Computed values

Formula  Case  Functional  Remark  Result
GaN(0001) with an Cl to top-Ga ratio of 3:4  one impact of a neutral 15 eV Ar atom, straight down the normal, aimed 1.42 Å off the Cl atom sitting 1.8 Å above the top and 0.16 Å off the Ga atom sitting 0.1 Å below the top, slab at 0 K  r2SCAN molecular dynamics  one trajectory, not a mean  largest depth attained by Ar along the inward normal from the uppermost host atom (negative above it) -1.34 Å; minimum over time of the distance from the projectile to the nearest Cl atom 2.04 Å; minimum over time of the distance from the projectile to the nearest Ga atom 2.01 Å; minimum over time of the distance from the projectile to the nearest N atom 2.36 Å; highest single-atom nitrogen recoil energy in the target 0.23 eV; highest single-atom gallium recoil energy in the target 1.23 eV
clean TiN(100) surface  one impact of a neutral 50 eV Ar atom, incident at 55° from the normal, on a line that passes 1.00 Å from N at the top and 0.68 Å from Ti 0.2 Å below the top, slab at 0 K  r2SCAN molecular dynamics  one trajectory, not a mean  largest depth attained by Ar along the inward normal from the uppermost host atom (negative above it) -1.03 Å; minimum over time of the distance from the projectile to the nearest N atom 1.60 Å; minimum over time of the distance from the projectile to the nearest Ti atom 1.64 Å; highest single-atom titanium recoil energy in the target 7.35 eV; highest single-atom nitrogen recoil energy in the target 6.52 eV